DFT results

Within r2SCAN+rVV10//rev-vdW-DF2, the reaction N2H4* + F* → NH2NH* + HF* on Ru(0001) precovered with 11.8 F per nm² (1.02 nm² cell) (remark: the same calculation in rev-vdW-DF2 missed its lab check on clean surfaces' barriers; it binds differently on the clean surface) is found to have an energy of the transition state less that on the clean surface, both relative to the gas of 0.22 eV.
the reaction N2H4* + F* → NH2NH* + HF* on Ir(211) precovered with 12.8 F per nm² (1.09 nm² cell) was studied in RPBE//rev-vdW-DF2 (remark: the layer rearranges into a higher form than its reference, and a lower one may exist; it binds differently on the clean surface), where its energy of the transition state less that on the clean surface, both relative to the gas equals 0.78 eV.
Within RPBE//rev-vdW-DF2, the reaction HCOOH* → HCO* + OH* on Rh(111) precovered with 1.3 hfac per nm² (1.57 nm² cell, hfac: hexafluoroacetylacetonate) (remark: the barrier may be too high, as the path starts above the reactants' lowest state; the clean surface's value is doubtful; the clean surface's cell may differ in width) is found to have an energy of the transition state less that on the clean surface, both relative to the gas of 0.07 eV.
the reaction SiH3Cl* → SiH2Cl* + H* on Si-terminated tetragonal MoSi2(112) precovered with 4.0 N(CH3)2 per nm² (1.24 nm² cell) was studied in RPBE//rev-vdW-DF2 (remark: it binds differently on the clean surface), where its energy of the transition state less that on the clean surface, both relative to the gas equals 1.09 eV.
the reaction Mo(C6H6)* → Mo(cyclo[CCHCHCHCHCH])* + H* on Si-terminated Mo3Si(110) precovered with 17.7 Si per nm² (A = 1.35 nm²) was studied in r2SCAN+rVV10//rev-vdW-DF2 (remark: the same calculation in rev-vdW-DF2 missed its lab check on clean surfaces' barriers; the barrier may be far too high, as the path may not begin at the reactant's lowest pose; the surface itself rearranges; the search may have missed a lower arrangement of the layer; the barrier may be too low, as DFT didn't follow the whole path; it binds differently on the clean surface), where its energy of the transition state less that on the clean surface, both relative to the gas equals 0.12 eV.
Al(CH<sub>3</sub>)<sub>2</sub>Cl* → Al(CH<sub>3</sub>)<sub>2</sub>* + Cl* on Ir-precovered Al/Ir-terminated IrAl(110) (15.6 Ir/nm²) (A = 1.02 nm²) was studied in rev-vdW-DF2 (remark: this method missed its lab check on clean surfaces' barriers; the barrier may be far too high, as the path may not begin at the reactant's lowest pose; the clean surface's value is doubtful), where its energy of the transition state less that on the clean surface, both relative to the gas equals -0.64 eV.
the reaction Si2H6* → SiH3SiH2* + H* on Si-terminated tetragonal WSi2(112) precovered with 12.9 O per nm² (1.24 nm² cell) was studied in RPBE//rev-vdW-DF2 (remark: the surface itself rearranges; may include a further rebuilding of the surface; it binds differently on the clean surface), where its energy of the transition state less that on the clean surface, both relative to the gas equals 0.94 eV.
Within r2SCAN+rVV10//rev-vdW-DF2, the reaction SiH<sub>3</sub>CH<sub>3</sub>* → CH<sub>3</sub>* + SiH<sub>3</sub>* on Co/Si-terminated CoSi(100) precovered with 1.3 iPr-amd per nm² (1.56 nm² cell, iPr-amd: N,N'-diisopropylacetamidinate) (remark: the same calculation in rev-vdW-DF2 missed its lab check on clean surfaces' barriers; the barrier may be too high, as the path starts above the reactants' lowest state; the clean surface was searched harder than the layer; the slab's lower magnetic state isn't used; the clean surface's cell may differ in width; the clean surface's value is doubtful) is found to have an energy of the transition state less that on the clean surface, both relative to the gas of 0.14 eV.
the reaction Mo(C6H6)2* → Mo(cyclo[CCHCHCHCHCH])(C6H6)* + H* on Mo(321) precovered with 10.8 H per nm² (A = 1.67 nm²) was studied in RPBE//rev-vdW-DF2 (remark: the clean surface was searched harder than the layer; it binds differently on the clean surface), where its energy of the transition state less that on the clean surface, both relative to the gas equals 2.55 eV.
Within rev-vdW-DF2, Co(CO)<sub>3</sub>(NO)* → Co(CO)<sub>3</sub>* + NO* on Cl-precovered, Si-terminated CoSi<sub>2</sub>(111) (8.1 Cl/nm²) (A = 1.12 nm²) (remark: this method missed its lab check on clean surfaces' barriers; the surface itself rearranges; the clean surface's value is doubtful; only an estimate, as no saddle converged) is found to have an energy of the transition state less that on the clean surface, both relative to the gas of 2.14 eV.
the reaction HCl* → Cl* + H* on Si-terminated NbSi2(10-12) precovered with 5.2 Cl per nm² (1.53 nm² cell) was studied in optB88-vdW//rev-vdW-DF2 (remark: the same calculation in rev-vdW-DF2 missed its lab check on clean surfaces' barriers; the clean surface's value is doubtful), where its energy of the transition state less that on the clean surface, both relative to the gas equals 0.15 eV.
the reaction Ni(iPr-dad)2* → Ni(CH3CH(CH3)NCHCHNC(CH3)CH3)(iPr-dad)* + H* on Ni/Si-terminated NiSi(111) precovered with 7.8 Ni per nm² (1.54 nm² cell, iPr-dad: 1,4-diisopropyl-1,4-diazabutadiene) was studied in RPBE//rev-vdW-DF2 (remark: the barrier may be too high, as the path starts above the reactants' lowest state; it binds differently on the clean surface), where its energy of the transition state less that on the clean surface, both relative to the gas equals 0.24 eV.